DFT results

| Crystal | Symmetry | Case | Functional | Remark | Result |
|---|---|---|---|---|---|
| SrMgAgAl₂ | Imm2 | neutral Mg_Sr defect, 25-atom cell | DFT-HSE06 | - | DOS near E_F (about ±0.4 eV) 0.396 states/eV per atom |
| Al₅BN₃As₃ | P3m1 | P_N defect (site 1 of 3), 1 in 12 | DFT-PBEsol | - | DOS near E_F (about ±0.4 eV) 0.130 states/eV per atom |
| cesium tribromide(112̄0) | R3̄m | 12.8 Å film | DFT-HSE06 | - | electron affinity (EA) 3.91 eV |
| V7Fe6 | R-3m | (10-11) surface, 8.0 Å film | DFT-PBEsol | doubtful | DOS near E_F (about ±0.2 eV) 1.424 states/eV per atom; spin polarization around the Fermi energy -1.07 %; highest spin magnetic moment among all atomic sites 2.385 μ_B |
| HfS3 | P21/m | Au substituting for S (site 1 of 3), 1 in 24 | rVV10 | - | calculated E_gap (HOMO-LUMO) 0.000 eV |
| V₁₂AuSi₃ | Pmmm | - | PBEsol+DMFT | - | largest screened d-shell local moment in the paramagnetic phase 0.417 μ_B; largest instantaneous d-electron local moment 1.919 μ_B |
| MoP2 | Cmc21 | Y substituting for Mo, 1 in 12 | DFT-HSE06 | - | substitutional energy 1.35 eV |
| Ag₂GeSbS₄ | Pmn2₁ | - | DFT-PBEsol | - | lowest zone-center optical phonon frequency (negative if imaginary) 39.56 1/cm |
| Ga₂BP₃ | Cm | - | DFT-PBEsol | - | B_0 103 GPa |
| germanium(IV) sulfide | I4̄2d | Si_Ge defect, 1 in 16 | DFT-r2SCAN | - | a-axis length 5.672 Å; cell parameter along the c axis 8.992 Å; average distance from the impurity site to the 4 nearest atoms 2.137 Å; change in average atomic volume -0.497 % |
| Sc4Ru2GaSn | R-3m | Cd substituting for Ga, 1 in 4 | rev-vdW-DF2 | doubtful: it includes the strain energy of another functional's geometry | substitutional energy 0.85 eV |
| YRu₂Ga₂B | P4/mmm | neutral B_Ga defect, 24-atom cell | optB88-vdW | - | DOS near E_F (about ±0.4 eV) 0.349 states/eV per atom |
| Nb5W2 | I4/mmm | - | PET-OMat-S (machine-learned potential) | - | E_f -0.01 eV per atom |
| FePd₃Cu(110) | Cmcm | 7.6 Å film | vdW-DF-C09 | - | WF 4.63 eV |
| Mn2Fe4Ni | R-3m | - | DFT-PBEsol | - | cell volume per atom 10.1 Å³/atom |
| Ir4Rh2Co2Al7Ga | C2/m | close pair | DFT-r2SCAN | doubtful | DOS near E_F (about ±0.4 eV) 0.364 states/eV per atom |
| VAu₃ | I4/mmm | Ni_Au defect (site 1 of 2), 1 in 24 | BEEF-vdW | - | DOS near E_F (about ±0.4 eV) 0.922 states/eV per atom; spin polarization around the Fermi energy -2.63 %; net spin magnetic moment per cell 0.407 μ_B; highest spin magnetic moment among all atomic sites 2.399 μ_B |
| Nb₂CoSi₂ | Immm | - | DFT-HSE06 | - | Debye temperature (elastic) 615.5 K |
| ordered Cs₀.₇₅Rb₀.₂₅Br | Cmmm | Se_Br defect (next to 5 Cs and 1 Rb), 1 in 16 | r2SCAN+rVV10 | - | net spin magnetic moment per cell 1 μ_B; highest spin magnetic moment among all atomic sites 0.857 μ_B |
| MgHfZn₁₁ | P1̄ | Cd_Zn defect (site 5 of 7), 1 in 22 | MS-PBEl | - | DOS near E_F (about ±0.4 eV) 0.231 states/eV per atom |
| La₃TiPd₁₂ | P4/mmm | - | DFT-r2SCAN | - | a-axis length 4.134 Å; cell parameter along the c axis 16.45 Å |
| 1T-hafnium diselenide | - | ultrathin sheet, 2 layers | DFT-r2SCAN | - | ionization energy 5.88 eV |
| Hf₃Zr₂CN₄ | R3m | neutral C_N defect (site 2 of 4), 30-atom cell, from the pure elements | SOGGA | doubtful: it includes the strain energy of another functional's geometry | energy of formation 1.80 eV |
| Y₃O₄Cl | Cmcm | N_O defect (site 1 of 3), 1 in 16 | DFT-HSE06 | - | a-axis length 4.026 Å; b-axis length 11.68 Å; cell parameter along the c axis 11.62 Å; average distance from the impurity site to the 3 nearest atoms 2.274 Å; change in average atomic volume 1.042 % |